compound & space group & functional & mean atomic volume [Å3/atom] \\
\hline
Hf$_4$PtZn & Cmmm, no. 65 & HSE & 19.7 \\
NaRhF6 & No. 148 & mBEEF & 13.8 \\
NbVC & P4/nmm, no. 129 & r²SCAN & 12.2 \\
InGaSSe$_2$ & Cc, no. 9 & PET-MAD-S 1.6+D3(BJ) (machine-learned potential) & 29.6 \\